Calculated properties

- tantalum(III) nitride in P63mc, hexagonal: LDA heat of formation -1.07 eV/atom; vs lab value: TaN (phase not stated): formation enthalpy -250.8 kJ/mol (298.15 K)
- HfLi5P3 in C2/c, monoclinic, under biaxial strain of -0.8% in the (001) plane: PBE volume 17.6 Å³/atom
- AlGa4Sb5 in I-4, tetragonal: PBEsol heat of formation -0.12 eV/atom
- Al6NAs5 in P3m1, trigonal: PET-OMat-S (machine-learned potential) heat of formation -0.42 eV/atom